r²SCAN run on Co1 Ga3 Sc1 (Pm-3m, No. 221) finished: energy of formation = -0.47 eV/atom